Computed values

Compound & Case & Method & Remark & Final-state length of the newly formed Zn–F bond [Å] \\
\hline
fluorinated wurtzite ZnO(0001) (5.6 bridging F nm⁻²) & etch step *ZnF + HF(g) → *ZnF-F + H (on 1 O), where F is shared with Zn and Zn (HF splitting its H-F bond), site Zn initially bonded to O (1.93 Å), O (1.93 Å), O (1.94 Å) and F (2.07 Å), 1.08 nm² cell & r2SCAN+rVV10 & the polar slab has an unscreened field & 2.12 \\